Simulation summary

Q: What does DFT-r2SCAN give for ordered Ge0.25Si0.75O2 [C2] (at 16 GPa) (remark: without LO-TO splitting)?
A: The maximum zone-center phonon frequency (no LO-TO splitting) is 1143 cm^-1.

Q: What does PET-OMat-S (machine-learned potential) give for rutile FeF2 (on the lattice of MnF2)?
A: The G_VRH is 29.89 GPa, the VRH Young's modulus is 77.54 GPa, the ν (Hill average) is 0.297, the polycrystalline longitudinal elastic wave velocity vl is 5.246 km/s, the transverse sound velocity vt of the polycrystalline aggregate is 2.818 km/s and the elastic-constant Debye temperature TD is 390.6 K.
In experiments on unstrained FeF2 (P42/mnm), the Debye temperature is 298 K.

Q: What does PW91 give for AuAg3Sn4 [P2/m]?
A: The softest optical mode frequency at q = 0 (negative if unstable) is 24.74 cm^-1.

Task: estimate the PET-OMAD-S (machine-learned potential) result for PbSnSSe [R3m].
Answer: mean atomic volume 26.0 Å³ per atom

Task: estimate the LDA (VWN) result for RhCo2Ni [P3m1].
Answer: near-Fermi-level density of states (DOS, window half-width ≈ 0.2 eV) 1.241 states/eV per atom, mean carrier speed at the Fermi energy 2.656 10⁵ m/s, spin polarization P close to the Fermi level -31.57 % and largest on-site spin moment 1.735 μ_B

Q: What does DFT-r2SCAN give for CdPbSeTe [Pmm2]?
A: The softest optical mode frequency at q = 0 (negative if unstable) is 24.70 cm^-1.

Q: What does DFT-PBE give for rock-salt EuS [Fm-3m] (+0.8% uniaxial strain along [111])?
A: The total magnetic moment per atom is 3.48 μ_B/atom.
Measurements on unstrained EuS (Fm-3m) find a saturation moment per atom of 3.45 μB (extrapolated to 0 K).

Task: estimate the DFT-PBEsol result for KYIn2Sb2 [Pmm2] (at 3 GPa) (remark: doubtful).
Answer: near-Fermi-level density of states (DOS, window half-width ≈ 0.2 eV) 0.263 states/eV per atom

Q: What does PBE0@PBE give for InGaO3 [Cm] (+1.5% uniaxial strain along [010], other dimensions held)?
A: The calculated smallest direct gap is 3.719 eV.
In experiments on unstrained InGaO3 (β-Ga2O3 type, C2/m), the band gap is 3.3 eV (approximate).

Q: What does r2SCAN+rVV10 give for WMo3S4Se4 [P3m1] (+1% biaxial strain in the (0001) plane)?
A: The hole eff. mass (directional harmonic avg.) is 0.861 m₀.

Q: What does optB88-vdW give for WP2 [Cmc2_1]?
A: The near-Fermi-level density of states (DOS, window half-width ≈ 0.2 eV) is 0.177 states/eV per atom.

Task: estimate the DFT-PBE result for LaSb2FeO6 [R3] (remark: doubtful: it includes the strain energy of another functional's geometry).
Answer: formation energy from the elements -1.54 eV per atom